DFT results

compound & space group & case & method & result \\
\hline
orthorhombic YCoSn & Pnma, orthorhombic & - & optPBE-vdW & D(E) averaged from about 0.4 eV below to about 0.4 eV above E$_F$ 0.784 states/eV per atom \\
orthorhombic RuNi$_3$InSi$_7$ & Cmc2$_1$, orthorhombic & far pair & GGA-PBEsol & D(E) averaged from about 0.4 eV below to about 0.4 eV above E$_F$ 0.290 states/eV per atom; pair interaction energy E$_{int}$ (negative values indicate attraction) -0.222 eV \\
trigonal SnGe$_{14}$C & P3m1, trigonal & - & LDA & D(E) averaged from about 0.4 eV below to about 0.4 eV above E$_F$ 0.091 states/eV per atom \\
triclinic ordered VNi$_4$Al$_{0.5}$Ga$_{0.5}$ & P$\bar{1}$, triclinic & - & LDA & D(E) averaged from about 0.4 eV below to about 0.4 eV above E$_F$ 0.849 states/eV per atom \\
monoclinic InAl$_3$N$_3$As & Pm, monoclinic & Te on the As site (TeAs), 1 in 4 & r2SCAN+SOC & D(E) averaged from about 0.4 eV below to about 0.4 eV above E$_F$ 0.091 states/eV per atom \\
rhombohedral Hf$_2$ZrFe$_9$ & R$\bar{3}$m, rhombohedral & neutral vacancy on the Hf sublattice (VHf), 36-atom cell & vdW-DF-C09 & D(E) averaged from about 0.4 eV below to about 0.4 eV above E$_F$ 1.077 states/eV per atom; spin polarization near the Fermi level -7.54 %; net spin magnetic moment per cell 38.75 Bohr magnetons; largest local magnetic moment (spin contribution) 1.761 Bohr magnetons \\
Hf2Al5Ga & C222 & - & HSEsol & D(E) averaged from about 0.4 eV below to about 0.4 eV above E$_F$ 0.258 states/eV per atom \\
tetragonal Mg$_2$Sc$_3$Ag & P4/mmm, tetragonal & Li on the Ag site (LiAg), 25% Li & rVV10 & D(E) averaged from about 0.4 eV below to about 0.4 eV above E$_F$ 1.154 states/eV per atom \\
hexagonal ZrCu$_2$Sn & P6$_3$/mmc, hexagonal & neutral H in an interstitial position (H$_\text{i}$), 32-atom cell & GGA-PBEsol & D(E) averaged from about 0.4 eV below to about 0.4 eV above E$_F$ 0.361 states/eV per atom \\
rhombohedral CaNbO$_3$ & R$\bar{3}$m, rhombohedral & - & vdW-DF-C09 & D(E) averaged from about 0.4 eV below to about 0.4 eV above E$_F$ 0.236 states/eV per atom \\
Cu3SbSe4 & I-42m & - & LDA & D(E) averaged from about 0.4 eV below to about 0.4 eV above E$_F$ 0.372 states/eV per atom \\
tetragonal Sr$_2$Pt$_4$CuAl$_3$ & P$\bar{4}$m2, tetragonal & neutral Al on the Pt site (AlPt) (site 2 of 3), 30-atom cell & GGA-PBEsol & D(E) averaged from about 0.4 eV below to about 0.4 eV above E$_F$ 0.433 states/eV per atom \\